{"formula": "W3VS6Te2", "sg": "Imm2", "xc": "r2SCAN-L", "calculated electronic band gap [eV]": 0.00}
{"formula": "Y3Sc3AsS5", "sg": "Cm", "xc": "r2SCAN+rVV10", "calculated electronic band gap [eV]": 0.00}
{"formula": "2H-BaNiO3", "sg": "P63/mmc", "xc": "M06-SX", "calculated electronic band gap [eV]": 3.77}
{"formula": "InMnVF6", "sg": "P312", "case": "-3.6% uniaxial strain along [11-20], other dimensions held", "xc": "GW (G₀W₀@HSE06)", "calculated electronic band gap [eV]": 5.41}
{"formula": "ordered HfSi0.5Ge0.5O4", "sg": "Pmma", "xc": "HSE06", "remark": "doubtful: two programs disagree under PBEsol", "calculated electronic band gap [eV]": 3.54}
{"formula": "Ni3Sb", "sg": "P6_3/mmc", "case": "at 10 GPa", "xc": "HSE06", "calculated electronic band gap [eV]": 0.00}
{"formula": "HfIr5Al4", "sg": "P4/mmm", "case": "+2.25% uniaxial strain along [001]", "xc": "HSE06", "calculated electronic band gap [eV]": 0.00}
{"formula": "Ca3SnHf2O9", "sg": "P4/mmm", "case": "at 1.5 GPa", "xc": "r2SCAN", "calculated electronic band gap [eV]": 4.01}